{"compound": "monoclinic TaCl4", "space_group": "C2/m", "method": "r2SCAN and r2SCAN+rVV10", "static permittivity": 6}